crystal	functional	remark	E<sub>b</sub> [meV/Å^2]	interlayer distance [Å]	interfacial dipole [eV]
vertical ZrS<sub>2</sub>/MoTe<sub>2</sub> heterostructure of monolayers	r2SCAN+rVV10	unreliable, as it has next to no gap	15.79	3.572	0.242
GaSe on Sb2Te3	r2SCAN+rVV10	-	13.30	3.559	-0.036
vertical MoTeSe/MoTe<sub>2</sub> heterostructure of monolayers	r2SCAN+rVV10	-	17.42	3.679	0.107
vertical MoSSe/WTeSe heterostructure of monolayers	r2SCAN+rVV10	-	17.60	3.535	-0.01